{"formula": "3C-silicon carbide", "case": "Hf dopant on a C site (Hf_C)", "xc": "HSE06", "distance from the Hf atom to its nearest neighbour, C (charge +1) [Å]": 2.26, "displacement of the Hf atom from the lattice site (charge +1) [Å]": 1.15, "distance from the Hf atom to its nearest neighbour, Si (charge 0) [Å]": 2.34, "displacement of the Hf atom from the lattice site (charge 0) [Å]": 1.03}